DFT results

pyridine adsorbed on bare Nb(110), coverage 0.81 per nm², intact by vdW-DF2 (remark: the same calculation in r2SCAN+rVV10 missed its lab check) -> E<sub>ads</sub> (negative for stable adsorption) -1.42 eV
Ni(tmeda)Cl2 adsorbed on Ni/Si-terminated NiSi(111) precovered with 2.6 N(CH3)2 per nm², 1.54 nm² cell, tmeda: tetramethylethylenediamine by RPBE//rev-vdW-DF2 (remark: the same calculation in rev-vdW-DF2 missed its lab check on clean surfaces; an adsorbed state may be short-lived; may be bound too weakly, as this method favours another spin) -> adsorption energy (negative values indicate binding) 0.91 eV
Ru(dmbd)(CO)3 adsorbed on Ru(10-15) precovered with 5.9 NH per nm², 1.69 nm² cell, dmbd: 2,3-dimethylbutadiene by optB88-vdW//rev-vdW-DF2 (remark: the same calculation in rev-vdW-DF2 missed its lab check on clean surfaces; the layer rearranges into a higher form than its reference, and a lower one may exist; an adsorbed state may be short-lived; the search may have missed a lower arrangement of the layer) -> adsorption energy (negative values indicate binding) -3.05 eV
Rh(acac)(CO)<sub>2</sub> adsorbate on rhodium (211) with an H precoverage of 11.2 per nm², 1.78 nm² cell, acac: acetylacetonate by RPBE//rev-vdW-DF2 (remark: the same calculation in rev-vdW-DF2 missed its lab check on clean surfaces) -> adsorption energy (negative values indicate binding) -0.34 eV
Ti(N(CH3)2)2Cl2 adsorbed on Si-terminated C49-TiSi2(021) (axes a < c < b) by RPBE//rev-vdW-DF2 (remark: the same calculation in rev-vdW-DF2 missed its lab check; some starts fell apart, so it may be short-lived) -> adsorption energy (negative values indicate binding) 0.32 eV, reaction energy of formation from solid titanium and the gases CH<sub>4</sub>, NH<sub>3</sub>, HCl and H<sub>2</sub> 1.36 eV
HCOOH on CO/Mo(110) at a precoverage of 7.1 CO/nm², 1.12 nm² cell by rev-vdW-DF2 (remark: this method missed its lab check on clean surfaces) -> adsorption energy (negative values indicate binding) -1.42 eV, adsorption energy penalty vs. the clean surface (positive = weaker binding) 0.27 eV
SiH2(NHtBu)2 adsorbed on fluorinated bixbyite Y2O3(111), with 3.1 bridging F per nm², coverage 0.52 per nm², intact by ωB97M-V//r2SCAN+rVV10 (remark: not checked against measurements) -> E<sub>ads</sub> (negative for stable adsorption) -2.22 eV
O2 adsorbed on GaN(10-10), with one NH2 on each top Ga and one H on each top N, coverage 1.01 per nm², intact by RPBE-D3//r2SCAN+rVV10 (remark: not checked against measurements) -> E<sub>ads</sub> (negative for stable adsorption) -0.12 eV